First-principles data

DFT (r2SCAN) gives Cr2 Ga6 Hf3 (space group Pmmn) a shear modulus of 72.6 GPa and a Young's modulus of 179 GPa. DFT (r2SCAN) predicts that Ge1 O6 Rb2 Te1 (space group R3) has a net moment of 0.00 μB per atom. derived from r²SCAN and from the RPA on formation and cohesion (on r²SCAN's orbitals) predicts that Cs2 Hf1 S3 (space group Cmcm) has a heat of formation per volume by the RPA of 8.30 kJ/cm³. r²SCAN+U predicts that delafossite LaCuO2 has a theoretical band gap of 3.33 eV. hybrid DFT (HSE06) predicts that Br2 Cl2 Pu1 (space group Cmmm) has a theoretical least direct gap of 2.38 eV and a theoretical band gap with spin-orbit coupling of 2.05 eV. DFT (r2SCAN) gives Fe5Sb4 (space group Imm2) a net moment of 1.32 μB per atom. r²SCANh predicts that PbUO2(SeO3)2 (space group Pmc21) has a theoretical least direct gap of 3.14 eV, a density of 5.97 g/cm³ and an energy above competing phases of -14 meV/atom. DFT (r2SCAN) predicts that the (110) surface of Fe3 Rh1 (space group P4/mmm) has a surface energy of 2.46 J/m².